thermal ALD of Mo on Mo(110) from Mo(N(CH3)2)4, then O3, then H2, doses: 10 Pa for 2 s then 100 Pa for 10 s then 100 Pa for 10 s, with 5 s purges by a mean-field microkinetic model on rev-vdW-DF2 (worse than guessing on published processes) (remark: this model missed its lab check; the model has no sink for the precursor's carbon, so any that stays limits growth; saturation is unsure, as dense layers rebuild the surface; no growth of Mo; that may be false, as this functional puts deposition too far uphill) -> net growth per cycle of molybdenum at a deposition temperature of 400 °C 0.11 atoms/nm²